Computed values

| Crystal | System | Functional | Remark | Result |
|---|---|---|---|---|
| H interstitial defect in a low-density amorphous InGaZnO₄ network (5.53 g cm⁻³) | Fermi level at the conduction band minimum, against ½H2 | r2SCAN | a learned potential made the glass; the activation energy is too high, to judge by measurements | inter-sample standard deviation of the lowest formation energy plus the long-range migration barrier, charge state +1 0.10 eV |
| wurtzite AlN co-doped with Be (8.33% of cation sites) and Hf (8.33% of cation sites) | stress-free, one quasi-random Al40Be4Hf4N48 cell | r2SCAN+rVV10 | - | longitudinal wave velocity along the c axis at constant electric displacement 9.05 km s⁻¹ |